First-principles data

| Compound | System | Method | Remark | Mixing energy relative to isostructural BN and BP sheets [meV atom⁻¹] |
|---|---|---|---|---|
| B6PN5 | isolated sheet | GFN1-xTB (tight binding) | doubtful: the cell and its end members may not have kept one structure | 226.6 |
| B4P3N | isolated sheet | LDA | doubtful: the cell and its end members may not have kept one structure | 261.3 |
| B4PN3 | isolated sheet | GFN1-xTB (tight binding) | doubtful: the cell and its end members may not have kept one structure | 342.1 |
| B3PN2 | isolated sheet | WC | doubtful: it includes the strain energy of another functional's geometry | 267.6 |